Relaxed structures from a DFT study of the reaction GeH3SiH3(g) → GeH2SiH3* + H* (dissociative adsorption) at two bonded surface atoms (bare Ge and bare Ge) on otherwise H-covered Ge(110)

They can include metastable forms and reference structures, such as a clean host or a free molecule. Learned potentials proposed many of the starting structures, and made any amorphous part.

A slab (Ge61H28Si), relaxed in r2SCAN+rVV10 with the first 24 atoms held:
90
Lattice="12.0007 0 0 0 11.3144 0 0 0 27.5" pbc="T T F"
H 0 0.889 6
H 4 0.889 6
H 8.001 0.889 6
H 2 3.354 6
H 6 3.354 6
H 10.001 3.354 6
H 0 6.546 6
H 4 6.546 6
H 8.001 6.546 6
H 2 9.011 6
H 6 9.011 6
H 10.001 9.011 6
Ge 0 0 7.257
Ge 4 0 7.257
Ge 8.001 0 7.257
Ge 2 4.243 7.257
Ge 6 4.243 7.257
Ge 10.001 4.243 7.257
Ge 0 5.657 7.257
Ge 4 5.657 7.257
Ge 8.001 5.657 7.257
Ge 2 9.9 7.257
Ge 6 9.9 7.257
Ge 10.001 9.9 7.257
Ge 4.005 1.414 9.236
Ge 7.994 1.413 9.24
Ge 11.998 1.414 9.237
Ge 1.999 2.818 9.227
Ge 6 2.832 9.237
Ge 9.997 2.826 9.236
Ge 0.001 7.076 9.233
Ge 4.002 7.071 9.244
Ge 8.001 7.073 9.237
Ge 2.003 8.485 9.236
Ge 6.001 8.483 9.235
Ge 10 8.487 9.237
Ge 0.007 0 11.23
Ge 7.989 0 11.237
Ge 5.996 4.243 11.229
Ge 9.997 4.247 11.223
Ge 2.008 4.257 11.204
Ge 7.995 5.66 11.229
Ge 11.999 5.662 11.224
Ge 2.007 9.896 11.231
Ge 5.995 9.878 11.239
Ge 9.997 9.909 11.227
Ge 4.007 11.308 11.223
Ge 4.005 5.671 11.252
Ge 4.032 1.413 13.211
Ge 7.987 1.425 13.226
Ge 11.995 1.422 13.224
Ge 2.02 2.806 13.193
Ge 9.997 2.829 13.212
Ge 6.002 2.865 13.243
Ge 7.993 7.06 13.232
Ge 11.997 7.104 13.199
Ge 5.971 8.447 13.232
Ge 2.021 8.482 13.224
Ge 9.979 8.49 13.213
Ge 3.97 6.994 13.319
Ge 2.189 4.547 14.903
Ge 5.912 4.322 15.2
Ge 10.008 4.256 15.18
Ge 0.015 5.639 15.159
Ge 7.987 5.617 15.198
Ge 2.001 9.92 15.195
Ge 6 9.899 15.189
Ge 9.992 9.917 15.185
Ge 4.009 11.297 15.184
Ge 7.991 11.298 15.189
Ge 11.996 11.297 15.187
Ge 4.069 5.955 15.623
H 2.025 3.193 16.346
H 4.029 0.889 16.433
H 11.975 0.88 16.443
H 6.023 3.367 16.415
H 10.044 3.36 16.435
H 0.071 6.529 16.418
H 8.031 6.535 16.438
H 10.002 9.022 16.441
H 7.986 0.867 16.452
H 1.999 9.034 16.455
H 5.996 9.027 16.46
Ge 1.79 3.038 17.902
H 0.288 3.233 18.076
H 2.16 1.586 18.184
H 4.516 4.545 18.612
H 2.556 5.983 18.877
Si 3.109 4.624 19.067
H 3.029 4.247 20.502

A slab (Ge61H28Si), relaxed in r2SCAN+rVV10 with the first 24 atoms held:
90
Lattice="12.0007 0 0 0 11.3144 0 0 0 27.5" pbc="T T F"
H 0 0.889 6
H 4 0.889 6
H 8.001 0.889 6
H 2 3.354 6
H 6 3.354 6
H 10.001 3.354 6
H 0 6.546 6
H 4 6.546 6
H 8.001 6.546 6
H 2 9.011 6
H 6 9.011 6
H 10.001 9.011 6
Ge 0 0 7.257
Ge 4 0 7.257
Ge 8.001 0 7.257
Ge 2 4.243 7.257
Ge 6 4.243 7.257
Ge 10.001 4.243 7.257
Ge 0 5.657 7.257
Ge 4 5.657 7.257
Ge 8.001 5.657 7.257
Ge 2 9.9 7.257
Ge 6 9.9 7.257
Ge 10.001 9.9 7.257
Ge 4.006 1.415 9.236
Ge 7.994 1.413 9.239
Ge 11.998 1.415 9.237
Ge 2.001 2.819 9.229
Ge 6 2.833 9.237
Ge 9.997 2.826 9.237
Ge 0.001 7.079 9.228
Ge 4.002 7.071 9.245
Ge 8.001 7.074 9.237
Ge 2.005 8.486 9.236
Ge 6 8.484 9.237
Ge 10 8.488 9.237
Ge 0.008 0.002 11.23
Ge 7.99 0.002 11.238
Ge 5.996 4.245 11.229
Ge 9.996 4.249 11.222
Ge 2.01 4.26 11.205
Ge 7.995 5.663 11.23
Ge 11.999 5.663 11.215
Ge 2.009 9.9 11.229
Ge 5.995 9.88 11.242
Ge 9.997 9.912 11.225
Ge 4.009 11.313 11.226
Ge 4.007 5.675 11.258
Ge 4.034 1.418 13.214
Ge 7.989 1.429 13.226
Ge 11.995 1.425 13.224
Ge 2.02 2.81 13.195
Ge 9.999 2.833 13.212
Ge 6.005 2.87 13.243
Ge 7.995 7.065 13.233
Ge 11.998 7.112 13.18
Ge 2.024 8.484 13.22
Ge 5.973 8.453 13.238
Ge 9.979 8.496 13.212
Ge 3.974 6.998 13.329
Ge 2.188 4.559 14.899
Ge 0.013 5.655 15.139
Ge 5.917 4.326 15.201
Ge 10.013 4.264 15.178
Ge 7.99 5.624 15.198
Ge 1.997 9.92 15.191
Ge 6 9.907 15.194
Ge 9.993 9.92 15.185
Ge 4.004 11.298 15.185
Ge 7.993 11.305 15.191
Ge 11.995 11.3 15.187
Ge 4.073 5.956 15.641
H 1.924 3.202 16.34
H 4.011 0.888 16.437
H 11.978 0.883 16.443
H 6.046 3.369 16.412
H 10.065 3.374 16.438
H 8.035 6.541 16.438
H 0.06 6.566 16.382
H 10.004 9.026 16.441
H 7.995 0.876 16.453
H 1.996 9.034 16.452
H 6 9.036 16.465
Ge 2.265 3.155 17.885
H 3.783 3.255 17.937
H 1.811 1.761 18.311
H 1.683 6.224 18.548
H 11.687 4.833 18.708
Si 1.138 4.92 18.989
H 1.373 4.739 20.444

A slab (Ge61H28Si), relaxed in r2SCAN+rVV10 with the first 24 atoms held:
90
Lattice="12.0007 0 0 0 11.3144 0 0 0 27.5" pbc="T T F"
H 0 0.889 6
H 4 0.889 6
H 8.001 0.889 6
H 2 3.354 6
H 6 3.354 6
H 10.001 3.354 6
H 0 6.546 6
H 4 6.546 6
H 8.001 6.546 6
H 2 9.011 6
H 6 9.011 6
H 10.001 9.011 6
Ge 0 0 7.257
Ge 4 0 7.257
Ge 8.001 0 7.257
Ge 2 4.243 7.257
Ge 6 4.243 7.257
Ge 10.001 4.243 7.257
Ge 0 5.657 7.257
Ge 4 5.657 7.257
Ge 8.001 5.657 7.257
Ge 2 9.9 7.257
Ge 6 9.9 7.257
Ge 10.001 9.9 7.257
Ge 4.005 1.413 9.236
Ge 7.993 1.411 9.241
Ge 11.997 1.413 9.237
Ge 1.998 2.817 9.226
Ge 5.999 2.832 9.237
Ge 9.996 2.825 9.236
Ge 0 7.077 9.233
Ge 4.001 7.071 9.243
Ge 8.001 7.073 9.237
Ge 2.003 8.485 9.236
Ge 6 8.483 9.236
Ge 10 8.488 9.238
Ge 0.007 0.001 11.231
Ge 5.996 4.243 11.229
Ge 9.996 4.247 11.222
Ge 2.007 4.256 11.201
Ge 7.995 5.661 11.229
Ge 11.999 5.662 11.224
Ge 2.007 9.897 11.231
Ge 5.993 9.876 11.242
Ge 9.997 9.908 11.228
Ge 4.007 11.309 11.225
Ge 7.989 11.313 11.239
Ge 4.003 5.67 11.251
Ge 4.032 1.414 13.212
Ge 7.987 1.425 13.227
Ge 11.996 1.425 13.223
Ge 2.023 2.81 13.193
Ge 9.997 2.829 13.211
Ge 6.003 2.865 13.243
Ge 7.991 7.06 13.234
Ge 11.996 7.103 13.2
Ge 5.967 8.444 13.236
Ge 2.018 8.483 13.225
Ge 9.977 8.49 13.215
Ge 3.963 6.99 13.32
Ge 2.199 4.561 14.89
Ge 5.916 4.321 15.201
Ge 10.011 4.255 15.179
Ge 0.02 5.636 15.161
Ge 7.99 5.617 15.198
Ge 2 9.921 15.196
Ge 5.997 9.9 15.192
Ge 9.992 9.918 15.186
Ge 4.006 11.299 15.186
Ge 7.99 11.298 15.19
Ge 11.995 11.298 15.186
Ge 4.075 5.954 15.634
H 4.024 0.891 16.435
H 11.974 0.882 16.442
H 2.029 3.114 16.376
H 6.027 3.366 16.416
H 10.042 3.358 16.433
H 0.076 6.528 16.419
H 8.033 6.535 16.438
H 10.005 9.023 16.441
H 7.986 0.867 16.454
H 1.997 9.034 16.456
H 5.994 9.03 16.464
Si 1.704 2.99 17.859
H 0.248 3.238 17.981
H 2.021 1.589 18.226
H 4.452 4.476 18.693
H 2.466 5.965 18.884
Ge 2.985 4.551 19.09
H 2.857 4.187 20.567
